La0.5Bi0.5ScO3/PbZr0.75Ti0.25O3 on CaZrO3(001)
functional: a dielectric-dependent hybrid+SOC
remark: this method failed a lab check: barrier for electrons
CBO (PbZr0.75Ti0.25O3 − La0.5Bi0.5ScO3): -0.893 eV

rhombohedral RbTbS2(10-14) on top of rhombohedral calcium hexafluoroplatinate (01-12)
functional: r²SCAN+rVV10 with HSE06 band edges
remark: 4f levels left out
VBO (RbTbS2 − CaPtF6): 2.86 eV
CBO (RbTbS2 − CaPtF6): 1.34 eV

P63/mmc TaS2(0001) on I-42m NiSi3P4(101)
functional: r²SCAN+rVV10
shortest interatomic distance across the interface: 2.19 Å
interface dipole (ID): 1.03 eV

orthorhombic AcCu2Al5 (Immm, #71)
functional: r2SCAN
crystal density: 5.58 g cm⁻³
E_hull (compound itself excluded from the hull): -27 meV per atom
cohesive energy: 4.04 eV/atom
Fermi-level density of states: 0.30 per eV per atom

tetragonal AlGaAs2(100) [zincblende (110)] on top of cubic strontium zirconate (110)
functional: r²SCAN+rVV10 with HSE06 band edges
VBO (AlGaAs2 − SrZrO3): 3.48 eV
CBO (AlGaAs2 − SrZrO3): 0.380 eV

hexagonal LaZn5(10-10)/hexagonal nickel antimonide (0001) interface
functional: r²SCAN+rVV10
shortest interatomic distance across the interface: 2.37 Å
Φ(LaZn5) − Φ(NiSb): -0.340 eV

orthorhombic iron diselenide (010)/TiSi2-type RuAl2(111) interface
functional: r²SCAN+rVV10
work per unit area to separate the interface into two free surfaces: 1.98 J/m2
shortest interatomic distance across the interface: 2.37 Å
interface dipole (ID): 0.731 eV

P4/mmm TiAlN2(001) [rock salt (100)] on P4/mmm FePt(001)
functional: r²SCAN+rVV10
work per unit area to separate the interface into two free surfaces: 3.09 J/m2
shortest interatomic distance across the interface: 2.24 Å
Φ(TiAlN2) − Φ(FePt): -3.40 eV